Simulation summary

At the r²SCAN level, the (101) surface of SrCu2B2O6 (I4/mcm, no. 140) (top layer O, then Cu) shows a calculated E_gap at the surface of 0.93 eV. At the HSE06 level, F migration by the vacancy mechanism in HfO2 (P21/c) (monoclinic, on O's site, paired with a vacancy of O, charge +1) shows a (1 0 0) in-plane migration barrier of 3.15 eV and an energy of the highest saddle point for an impurity jump of 2.47 eV. According to r²SCAN, the (100) surface of KY(SeO3)2 (Pnma) (ending in Se over O, 2 O and Y, from the bulk band edges) has an ionization energy of 6.39 eV. At the r²SCAN level, a dilute Bi solute in Ta5B6 (Cmmm, no. 65) (remark: it replaces Ta) shows a heat of solution ΔH_sol at the solubility limit of 6.92 eV and a solute relaxation volume of 8.4 Å³ per solute atom. According to HSE06, the Cl_Se–V_Se center in 2H-WSe2 has a binding energy E_b for (Cl_Se–V_Se)^• formed from Cl_Se^• + V_Se^× (positive if bound) of 0.14 eV, a binding energy E_b for (Cl_Se–V_Se)^× formed from Cl_Se^• + V_Se′ (positive if bound) of 0.68 eV and a binding energy E_b for (Cl_Se–V_Se)′ formed from Cl_Se^× + V_Se′ (positive if bound) of 0.72 eV. At the r²SCAN level, the (100) surface of BaPt2S3 (P41212) (ending in Pt over S) shows a surface energy σ of 0.91 J m-2. According to r²SCAN+U, the (10-11) surface of Sr3ScCrO6 (R-3c) (ending in half a plane of Cr over O) has an occupied surface-state level above the bulk VBM of 0.18 eV, an unoccupied surface-state position below the conduction band edge of 1.81 eV and an azimuthally averaged tensile surface stress of -0.2 N/m. According to RPA+ on r²SCAN's orbitals, vacancy-mediated S diffusion on the O sublattice in β-Ga2O3 (net charge 0) (remark: this method missed its lab check) has an activation energy for migration along [0 1 0] of 3.53 eV.